1. SiF4 adsorbed on Si-terminated tetragonal MoSi2(112) precovered with 7.3 Si per nm², 1.24 nm² cell: rev-vdW-DF2 (remark: the search may have missed a lower arrangement of the layer) Bader charge on the adsorbate (net) -0.07 e, work function shift upon adsorption 0.03 eV, harmonic ν_max of the adsorbate 980 cm-1
2. fluorinated m-HfO2(-111) at a coverage of 18.3 F atoms nm⁻², C atom (bonded to O and 2 C; one of 2 alike) of intact adsorbed acetylacetone (enol), adsorbate coverage of 0.76 per nm²: r²SCAN ΔSCF on r²SCAN+rVV10 geometries (remark: not checked against measurements; the surface is metastable, as it has a lower form; a bond of the surface opens) C 1s core-level shift relative to C bonded to O and 2 C in gas-phase Hacac (heavy-atom neighbors at 1.25, 1.43 and 1.50 Å) 1.97 eV, initial-state part of the C 1s shift (relative to C bonded to O and 2 C in gaseous Hacac, 1.25, 1.43 and 1.50 Å from its heavy neighbours) 3.25 eV, final-state (screening) part of the C 1s shift (relative to C bonded to O and 2 C in gaseous Hacac, 1.25, 1.43 and 1.50 Å from its heavy neighbours) -1.28 eV
3. BHBr2 on Mo(111): rev-vdW-DF2 shortest Br-Mo distance (adsorbate Br, surface Mo) 2.61 Å, shortest B-Mo distance (adsorbate B, surface Mo) 2.25 Å, shortest H-Mo distance (adsorbate H, surface Mo) 2.04 Å, longest Br–B bond in the adsorbed species 2.17 Å, B–H bond length in the adsorbate 1.26 Å
4. wurtzite aluminium nitride in P63mc, O_{i} defect, net charge -1, electron spin 1/2, roughly Cs local symmetry: DD-PBE0 on HSE06 geometries (remark: this charge is never the stable one) total aluminum spin population 0.03 electrons, total nitrogen spin population 0.73 electrons, total oxygen spin population 0.24 electrons
5. gas-phase dissociation Zr(NMe2)2(OH)⁺ → Zr(NMe2)2 + OH⁺: ωB97M-V//ωB97X-D3(BJ) (remark: not checked against measurements; a ground state's spin is unsure; spin-contaminated) reaction energy for dissociation at 0 K 13.08 eV
6. sinoite (disilicon dinitride oxide), Cr_{Si} defect, lowest-energy configuration for each charge state: DD-r²SCAN (remark: not checked against measurements) trace of the relaxation volume tensor for q = -1, E_F at the VBM 10.9 Å3, relaxation volume in charge state -1 with the Fermi level at the conduction band minimum 0.8 Å3
7. β-Si3N4(0001) with 6.0 OH and 6.0 NH per nm², carrying the product of O-H* + MoOF4 → O-MoOF3* + HF, H2 adsorbed, in-plane cell area 1.50 nm², pressure of the gas 10 Pa: transition-state theory on optB88-vdW//r²SCAN+rVV10 (remark: not checked against measurements; the precursor's own reaction is doubtful; the slab has a lower form) log10 of the equilibrium site occupancy (fraction of sites) by the intact molecule at 250 °C, neglecting reactions -7.9
8. SnO2 (P42/mnm) with H on 3.12% of the O sites (1.7×10²¹ cm⁻³), periodic array of neutral dopants, at the undoped r2SCAN lattice, no spin-orbit coupling: HSE06 on r²SCAN geometries (remark: not checked against measurements) electron–dopant scattering potential (rms matrix element × cell volume) for states 0.82 Å⁻¹ apart and 1.90 eV from the band edge 210 eV Å³
9. tantalum(III) nitride in P-6m2, freestanding 0.72-nm-thick (0001)-oriented thin film, 5 atomic layers, Ta-terminated on both sides, ordered O adlayer of 6.7 atoms/nm² on the top surface, T = 300 K, transport along [1-100]: PBEsol on rescaled r²SCAN geometries (remark: not checked against measurements; a slightly lower magnetic state may exist) ballistic-limit G/W 7.35 G₀/nm, ballistic conductance normalised to cross-sectional area 0.793 ×10¹⁵ S/m², ballistic conductance per area normalized to the bulk value 17.1, electrical conductivity normalized to the bulk value for the same constant relaxation time 15.9
10. graphite(0001), one impact of a neutral 56 eV Ar atom, incident along the normal, aimed at a point 0.1 Å from the highest C atom, on a line that passes 0.10 Å from C at the top and 1.36 Å from C at the top, slab at 0 K, depths below the host's highest atom, negative above it: r²SCAN molecular dynamics (remark: the total energy wasn't well conserved; one trajectory, not a mean) slab kinetic energy at 0.8 fs 0.00 eV, slab kinetic energy at 4.7 fs 0.00 eV, slab kinetic energy at 8.7 fs 0.03 eV, slab kinetic energy at 12.9 fs 0.74 eV, slab kinetic energy at 16.7 fs 7.71 eV, slab kinetic energy at 18.7 fs 17.92 eV
11. methylated amorphous SiO2 as a model for SiOCH, with 2.8 Si–CH3 nm⁻² and 1.4 OH nm⁻², reaction O-H* + HfCp(NMe2)3 → O-Hf(C5H5)(NMe2)2* + HNMe2 (HfCp(NMe2)3 = (cyclopentadienyl)tris(dimethylamido)hafnium), 1.45 nm² supercell: rev-vdW-DF2//r²SCAN+rVV10 (remark: r2SCAN+rVV10 missed its lab check on barriers; one patch of a glass that a learned potential made; the slab may have a lower form) activation energy from the adsorbed state 0.12 eV, saddle-point energy relative to the isolated reactants -0.80 eV
12. the aqueous oxidation of the Ge-Ge bond of GeH2(GeH3)-GeH3 (a cluster model of germanium) by H2O2 with H3O⁺, 3 further explicit waters, etchant at 1 mol/L, its parts already together, one-step oxidation: PBE0-D3(BJ)/SMD//B3LYP-D4 (remark: this method missed its lab check; the change with temperature is unreliable; ωB97M-V's barriers for Ge and SiGe are far above those from measured etch rates) log10 of the Eyring rate constant per bond (s⁻¹) at 80 °C and 1 M preassociated etchant -7.4
13. amorphous InGaZnO4 of low density (5.24 g/cm³), O atom (neighbours Zn at 1.90 Å (which has 4 O), In at 2.08 Å (4 O), Zn at 2.16 Å (4 O), In at 2.23 Å (5 O); 3.98 Å from the defect) at an O vacancy (charge +2; the missing O was bonded to 3 In and 1 Zn; nearest metals In at 2.4 Å, In at 2.6 Å, Zn at 2.8 Å, In at 3.2 Å and Zn at 3.3 Å): LAK with a full core hole on r²SCAN geometries (remark: such values missed their lab check; a learned potential made the glass; includes a lasting rearrangement of the glass) O K-edge absorption onset shift relative to the same atom without the defect 0.30 eV, O K-edge XANES centroid shift (same atom, with defect minus without) -0.20 eV
14. one N atom replacing one O atom in amorphous In-Ga-Zn oxide (In:Ga:Zn atomic ratio 4:1:1), O site, d(O–In) = 2.05, 2.18, 2.26, 2.46 Å in the pristine structure: DD-PBE0 (remark: a learned potential made the glass; not checked against measurements, and a related check on crystals missed; one site in one model) ΔE for filling V_O with ½N2 (q = 0 → -1, E_F = E_CBM, negative if favorable) 0.84 eV, ΔE for filling V_O with ½N2 (q = +2 → -1, E_F = E_CBM, negative if favorable) 1.20 eV
15. CH3CH2CHC adsorbed on Si-terminated tetragonal WSi2(112): rev-vdW-DF2 (remark: this method missed its lab check) formation energy relative to CH4(g) and H2(g) 3.12 eV
16. gaseous Mo(PH3)⁺, sextet, cation of: (phosphine)molybdenum: ωB97X-D3(BJ) ZPE 0.740 eV, ω_min (harmonic) 274 cm-1, highest harmonic frequency 2540 cm-1